Computed values

compound, space group, system, functional, remark, result
Al4BP5, I-4m2, -, B3LYP, -, calculated energy band gap 2.42 eV
tetragonal AuPt4Zr5, No. 123, -, r²SCAN+rVV10, -, density of states within about 0.2 eV of the Fermi energy 0.894 states/eV per atom
C8H6S2, P21/c, -, HSE06+D3(BJ), -, minimum optical phonon frequency ω_min at the Γ point (imaginary modes negative) 33.36 cm⁻¹
orthorhombic CSe2, No. 64, -, MS-B86bl, -, median optical excitation energy 3.535 eV
TiNiCu2, P21/m, -, PBEsol, -, bulk modulus K 168 GPa
rhombohedral InAs4Al2N7, No. 160, -, PET-OMAD-S (machine-learned potential), -, atomic volume 14.6 Å³ per atom
C5H5BrClN, Pca21, at 1.5 GPa, r²SCAN+D3(BJ), doubtful, mh* (harmonic average over directions) 3.424 m_0
Y3Fe2Co6Ni, R-3m, -, r2SCAN, -, total magnetic moment per atom 1.07 μB per atom